Computed values

cadmium tin oxide CdSnO2 [P4/nmm] by rev-vdW-DF2 -> unit-cell parameter a 4.053 Å, mass density 6.641 g/cc, mean nearest-neighbour (NN) spacing 2.241 Å
MoSeTe [P6_3mc] by MACE-MPA-0+D3(BJ) (machine-learned potential) -> second-order elastic constant C44 13.03 GPa, Poisson's ratio (Hill) 0.271